Calculated properties

r2SCAN+U gives orthorhombic AlV3O6F2 (Pmma, No. 51) (remark: the magnetic order is undecided) a largest atomic moment of 1.43 μB, a magnetisation of 0.39 T and a lead of parallel spins over the best other order of 0.0 meV per magnetic atom. r2SCAN+U predicts that Na5Mn2GaF12 (P-1) has a largest atomic moment of 4.17 μB, a magnetisation of 0.00 T and a lead of parallel spins over the best other order of -6 meV per magnetic atom. r²SCAN gives tetragonal MnCoAl2 (I4/mmm, No. 139) a largest atomic moment of 3.12 μB, a magnetisation of 0.00 T, a size of the spin polarisation at Fermi level of 0.00 % and a lead of parallel spins over the best other order of -50 meV per magnetic atom. r²SCAN gives CsRb3Ir4Ta4O24 (P312) (remark: the magnetic order is undecided) a largest atomic moment of 1.13 μB and a magnetisation of 0.00 T. r2SCAN+U gives monoclinic Cu2NiGeO4 (P2/m, No. 10) a largest atomic moment of 1.68 μB, a magnetisation of 0.00 T and a lead of parallel spins over the best other order of -5 meV per magnetic atom. HSE06 predicts that CaCoTi2O6 (P42/nmc) (remark: the magnetic order is undecided) has a largest atomic moment of 2.58 μB, a magnetisation of 0.00 T and a lead of parallel spins over the best other order of 0.0 meV per magnetic atom. r²SCAN gives hexagonal Laves phase MgCo2 a largest atomic moment of 1.87 μB, a magnetisation of 0.94 T, a size of the spin polarisation at Fermi level of 61 % and a lead of parallel spins over the best other order of 67 meV per magnetic atom. r²SCAN predicts that hexagonal TiMnB4 (P6/mmm, No. 191) has a largest atomic moment of 2.82 μB, a magnetisation of 0.00 T, a size of the spin polarisation at Fermi level of 0.00 % and a lead of parallel spins over the best other order of -13 meV per magnetic atom. Measurements on Fe4N (cubic, Pm-3m) find a saturation magnetisation of 1.89 T (298 K). Measurements on Fe4N (γ' antiperovskite, Pm-3m) find an ordered moment of 2.98 μB (for Fe, corner site Fe I). r²SCAN gives tetragonal tetrairon nitride (Fe4N) (I4/mmm, No. 139) a largest atomic moment of 2.79 μB, a magnetisation of 2.38 T, a size of the spin polarisation at Fermi level of 86 % and a lead of parallel spins over the best other order of 253 meV per magnetic atom. r²SCAN gives EuPd3Se4 (Pm-3n) a largest atomic moment of 6.60 μB, a magnetisation of 0.44 T, a size of the spin polarisation at Fermi level of 45 % and a lead of parallel spins over the best other order of 5 meV per magnetic atom. r²SCAN gives orthorhombic CaLaCoN2 (Pnma, No. 62) a largest atomic moment of 1.56 μB, a magnetisation of 0.00 T and a lead of parallel spins over the best other order of -10 meV per magnetic atom. r²SCAN gives orthorhombic SrRhO3 (Pnma, No. 62) a largest atomic moment of 0.50 μB, a magnetisation of 0.19 T, a size of the spin polarisation at Fermi level of 100 % and a lead of parallel spins over the best other order of 27 meV per magnetic atom. r2SCAN+U predicts that rhombohedral SmMoO3 (R-3, No. 148) (remark: 4f moments left out) has a largest atomic moment of 1.77 μB, a magnetisation of 0.00 T and a lead of parallel spins over the best other order of -30 meV per magnetic atom. r²SCAN predicts that La2FeN2 (I4/mmm) (remark: the magnetic order is undecided) has a largest atomic moment of 2.38 μB, a magnetisation of 0.00 T, a size of the spin polarisation at Fermi level of 0.00 % and a lead of parallel spins over the best other order of -1 meV per magnetic atom. r²SCAN predicts that monoclinic Co4SiP3 (Pm, No. 6) (remark: the magnetic order is undecided) has a largest atomic moment of 0.12 μB, a magnetisation of 0.05 T, a size of the spin polarisation at Fermi level of 37 % and a lead of parallel spins over the best other order of 1.4 meV per magnetic atom. r2SCAN+U predicts that tetragonal lithium nickel oxide (LiNiO2) (I41/amd, No. 141) has a largest atomic moment of 1.19 μB, a magnetisation of 0.35 T and a size of the spin polarisation at Fermi level of 100 %. Experiment gives BeCr2O4 (Pnma) an ordered moment of 2.75 μB (for Cr, 4.2 K, Cr II site). r2SCAN+U predicts that cubic beryllium chromite (BeCr2O4) (Fd-3m, No. 227) has a largest atomic moment of 2.38 μB, a magnetisation of 0.00 T and a lead of parallel spins over the best other order of -128 meV per magnetic atom. r²SCAN predicts that cubic ordered Hf0.25Ti0.75IrSn (P-43m, No. 215) has a largest atomic moment of 0.59 μB, a magnetisation of 0.16 T, a size of the spin polarisation at Fermi level of 41 % and a lead of parallel spins over the best other order of 12 meV per magnetic atom. r²SCAN gives hexagonal FeZn3 (P63/mmc, No. 194) a largest atomic moment of 2.72 μB, a magnetisation of 0.00 T, a size of the spin polarisation at Fermi level of 0.00 % and a lead of parallel spins over the best other order of -23 meV per magnetic atom. GGA-PBEsol predicts that tetragonal Sr4RuSi (P4/nmm, No. 129) (remark: the magnetic order is undecided) has a largest atomic moment of 0.06 μB, a magnetisation of 0.02 T and a size of the spin polarisation at Fermi level of 4 %. r²SCAN gives monoclinic Ni2(PO4)F (Cc, No. 9) a largest atomic moment of 1.69 μB, a magnetisation of 0.00 T and a lead of parallel spins over the best other order of -11 meV per magnetic atom. r²SCAN gives Sr8MnGe (P4/nmm) a largest atomic moment of 3.97 μB, a magnetisation of 0.01 T and a lead of parallel spins over the best other order of -427 meV per magnetic atom. r2SCAN+U gives Cu2CdPtO4 (Cmmm) a largest atomic moment of 0.60 μB, a magnetisation of 0.00 T and a lead of parallel spins over the best other order of -25 meV per magnetic atom. r²SCAN gives orthorhombic Zr2VCo (Pnma, No. 62) a largest atomic moment of 1.48 μB, a magnetisation of 0.00 T, a size of the spin polarisation at Fermi level of 0.00 % and a lead of parallel spins over the best other order of -36 meV per magnetic atom.